Calculated properties

monoclinic La2PtAgZn [P21/m]
functional: r2SCAN meta-GGA
shortest Pt–Zn distance: 2.56 angstrom
shortest Ag–Zn distance: 2.75 angstrom
shortest La–Pt distance: 3.00 angstrom

monoclinic RbCoAsCl6 [C2]
functional: r2SCAN+U+rVV10
shortest Co–Cl distance: 2.45 angstrom
shortest As–Cl distance: 2.50 angstrom
shortest Rb–Cl distance: 3.23 angstrom

monoclinic Sr2Ag3US6 [C2/m]
functional: r2SCAN meta-GGA
shortest Ag–S distance: 2.52 angstrom
shortest U–S distance: 2.63 angstrom
shortest Sr–S distance: 2.95 angstrom

Y2Cu4GaGe3 [P-4m2]
functional: r2SCAN meta-GGA
shortest Cu–Ge distance: 2.35 angstrom
shortest Cu–Ga distance: 2.45 angstrom
shortest Y–Ge distance: 3.07 angstrom

monoclinic C10H9NO [P21]
functional: r2SCAN+rVV10
shortest C–H distance: 1.08 angstrom
shortest C–N distance: 1.16 angstrom
shortest C–O distance: 1.22 angstrom
first-neighbor distance r(C–C): 1.39 angstrom

LiPuO3 [Pnma]
functional: r2SCAN meta-GGA
shortest Li–O distance: 1.95 angstrom
shortest Pu–O distance: 2.05 angstrom

tetragonal Sr5In4Sn [P4/mmm]
functional: r2SCAN meta-GGA
shortest Sr–In distance: 3.47 angstrom
shortest Sr–Sn distance: 3.50 angstrom

trigonal BaAsTeO6 [P312]
functional: r2SCAN meta-GGA
shortest As–O distance: 1.86 angstrom
shortest Te–O distance: 2.06 angstrom
shortest Ba–O distance: 2.71 angstrom

rhombohedral Y8NTe4S3 [R-3m]
functional: r2SCAN meta-GGA
shortest Y–N distance: 2.52 angstrom
shortest Y–S distance: 2.71 angstrom
shortest Y–Te distance: 3.08 angstrom

rhombohedral BaSi(PO4)2 [R-3m]
functional: r2SCAN meta-GGA
shortest P–O distance: 1.52 angstrom
shortest Si–O distance: 1.75 angstrom
shortest Ba–O distance: 2.92 angstrom

orthorhombic Ti2V3Al3 [Pmmm]
functional: r2SCAN meta-GGA
first-neighbor distance r(V–V): 2.70 angstrom
first-neighbor distance r(Al–Al): 2.71 angstrom
shortest Ti–V distance: 2.71 angstrom
shortest V–Al distance: 2.71 angstrom

monoclinic TlBaSrYCu2O7 [Pm]
functional: r2SCAN+U
shortest Cu–O distance: 1.92 angstrom
shortest Tl–O distance: 2.09 angstrom
shortest Y–O distance: 2.39 angstrom
shortest Sr–O distance: 2.48 angstrom
shortest Ba–O distance: 2.69 angstrom